Computed values

When SrAgGa3 in I4mm is calculated with HSE06, the computed band gap is 0.00 eV.
When Co2SnSi2 in P-3m1 (on the lattice of Co2AlSi2) is calculated with PBEsol, the computed band gap is 0.00 eV.
We ran MS1 on AgScSnO4 in I-4 and found that its computed band gap is 1.50 eV.
When BiSbAlS$_{4}$I in No. 8 is calculated with v2-sregTM, the computed band gap is 1.49 eV.
We ran TASK on Ga$_{2}$S$_{2}$Te in No. 109 and found that its computed band gap is 3.11 eV.
We ran HSE06 on NbPtGa in F-43m (+2% uniaxial strain along [001]) and found that its computed band gap is 0.93 eV.
We ran PBEsol on NbNi2Al3 in P4/mmm and found that its computed band gap is 0.00 eV.
We ran mTASK on Sn$_{4}$SrSe$_{5}$ in No. 71 (-3% [010] uniaxial strain, lateral dimensions fixed) and found that its computed band gap is 0.61 eV.
We ran r²SCAN on rhombohedral perovskite NbKO$_{3}$ (+1% biaxial strain parallel to (11$\bar{2}$0)) and found that its computed band gap is 2.78 eV.
We ran GW (G0W0 from r²SCAN) on InBiO$_{3}$ in No. 161 and found that its computed band gap is 4.18 eV.
When PtMoZr$_{2}$ in No. 225 is calculated with HSE06, the computed band gap is 0.00 eV.
We ran PBEsol+D3(BJ) on SiO$_{2}$ in No. 72 (under 6 GPa) and found that its computed band gap is 4.90 eV. Measurements on SiO2 (phase not stated) at ambient pressure find a band gap of 9.0 eV (300 K).
We ran HSE06 on Y$_{3}$MgN in No. 47 and found that its computed band gap is 0.00 eV.
When ordered ZnS$_{0.5}$Se$_{0.5}$ in No. 122 is calculated with r²SCAN+D4, the computed band gap is 2.29 eV.
We ran PBEsol on AgCs$_{2}$As in No. 63 and found that its computed band gap is 0.95 eV.
We ran r²SCAN+D3(BJ) on ZnN$_{6}$ in No. 14 (uniaxial strain ε = +0.75% along [010]) and found that its computed band gap is 3.86 eV.